First-principles data

hcp silver [P63/mmc, hexagonal] (at 3 GPa) was studied in DFT-r2SCAN, where its resistivity at 300 K equals 1.7 μΩ cm. As measured, Ag (Fm-3m) at ambient pressure has a resistivity of 1.6 μΩ cm (bulk).
hcp osmium (+0.8% biaxial strain in the (0001) plane) was studied in DFT-PBEsol, where its lattice constant a equals 2.750 Å, its lattice constant c equals 4.292 Å, its density equals 22.48 g/cm³, its mean distance to the nearest neighbour equals 2.669 Å, its shortest distance from Os to its first shell of neighbours equals 2.669 Å and its longest distance from Os to its first shell of neighbours equals 2.750 Å. Measurements on unstrained Os (P63/mmc) find a density of 22570 kg/m³ (at STP). Measurements on unstrained Os (hexagonal, P63/mmc) find a = 2.73 Å.
TiWGe [R3m, rhombohedral] was studied in DFT-PBEsol, where its density of states within about 0.2 eV of the Fermi level equals 1.016 states/eV per atom and its mean Fermi velocity equals 2.985 10⁵ m/s.
cubic boron nitride (-1.5% biaxial strain in the (001) plane) was studied in GFN1-xTB (tight binding), where its lowest optical phonon at the zone centre (negative if imaginary) equals 1025 cm⁻¹.
rock-salt lithium chloride [Fm-3m, cubic] (-1.5% biaxial strain in the (110) plane) was studied in HSE06@PBE, where its theoretical band gap equals 7.81 eV. Experiment gives unstrained LiCl (rock salt, Fm-3m) a band gap of 9.4 eV (mostly low-temperature values).
K2HCl [P4/mmm, tetragonal] was studied in DFT-PBEsol, where its shear modulus (Hill average) equals 10.47 GPa, its Young's modulus (Hill average) equals 26.23 GPa, its highest zone-centre vibration of the computed cell equals 469.5 cm⁻¹, its energy of mixing from KCl and KH in the Fm-3m structure equals 32.34 meV/atom, its Poisson's ratio (Hill average) equals 0.253 and its longitudinal speed of sound in a polycrystal equals 4.270 km/s.
Within DFT-PBEsol, MoVC [P3m1] (on the lattice of TaVC) is found to have a mean distance to the nearest neighbour of 2.064 Å and a mean distance from the Mo site to its 3 nearest neighbours of 2.118 Å.
Within DFT-r2SCAN, AlBN2 [P-4m2, tetragonal] is found to have a lattice constant a of 2.797 Å, a lattice constant c of 8.200 Å, a density of 3.406 g/cm³, a mean distance to the nearest neighbour of 1.713 Å, a shortest distance from Al to its first shell of neighbours of 1.829 Å and a longest distance from Al to its first shell of neighbours of 1.836 Å.
half-Heusler ZrNiGe [F-43m] was studied in DFT-PBEsol, where its elastic constant C44 equals 85.53 GPa, its Poisson's ratio (Hill average) equals 0.261, its longitudinal speed of sound in a polycrystal equals 5.972 km/s, its transverse speed of sound in a polycrystal equals 3.394 km/s and its elastic Debye temperature equals 441.8 K.
Within DFT-r2SCAN, CdAu5 [F-43m, cubic] is found to have a density of 15.80 g/cm³, a mean distance to the nearest neighbour of 2.888 Å, a lattice constant a of 7.726 Å and a mean distance from the Cd site to its 16 nearest neighbours of 3.239 Å.
Within PET-OMAD-S (machine-learned potential), ordered SrTe0.25S0.75 [Pm-3m, cubic] is found to have a transverse speed of sound in a polycrystal of 2.654 km/s and an elastic Debye temperature of 284.7 K.
Within PET-MAD-S 1.6 (machine-learned potential), Nb2TaCN2 [P3m1, trigonal] is found to have a lowest optical phonon at the zone centre (negative if imaginary) of 120.0 cm⁻¹.